Calculated properties

| Compound | Functional | Distance to the nearest Cu atom at the step's foot [Å] | Adatom Bader charge at the step's foot [e] | Absolute value of the Hirshfeld magnetic moment at the step's foot [Bohr magnetons] |
|---|---|---|---|---|
| single Fe adatom at a densely packed step edge of Cu(100) | r2SCAN+rVV10 | 2.40 | 0.36 | 3.35 |